Calculated properties

crystal  space group  functional  isotropic shear modulus μ (Hill approximation) [GPa]  E_Hill [GPa]  elastic stiffness constant C11 [GPa]  elastic stiffness constant C12 [GPa]  elastic stiffness constant C13 [GPa]  elastic stiffness constant C33 [GPa]
AgAuPdSn  P3m1  SevenNet-0 (machine-learned potential)  8.38  24.45  104.8  91.07  91.37  145.4